{"formula": "the aqueous cleavage of the Si-O bond of Si(CF3)(OH)2-OSiH3 (a cluster model of a low-k film or a silane's monolayer) by acid hydrolysis with H3O⁺", "case": "3 further explicit waters, etchant at 1 mol/L, associative path", "xc": "r2SCAN-D4/SMD//B3LYP-D4", "remark": "this method missed its lab check; probably too high, as the hydronium must stay beside the bond", "G(product complex) − G(separated reactants) at 25 °C [kJ/mol]": 50.3}
{"formula": "aqueous cleavage of the Ga-O bond of Ga(OH)2(H2O)-OSn(OH)3 (a cluster model of an oxide of In, Ga, Zn or Sn, such as IGZO or ITO) by oxalic acid", "case": "3 further explicit waters, etchant at 1 mol/L, a path on which the metal first binds the new group", "xc": "r2SCAN-D4/SMD//B3LYP-D4", "remark": "this method missed its lab check; includes the metal's uptake of water; the metal may hold too few waters; forms with a further bridge, which can be much lower, were left out", "G(product complex) − G(separated reactants) at 25 °C [kJ/mol]": -134.3}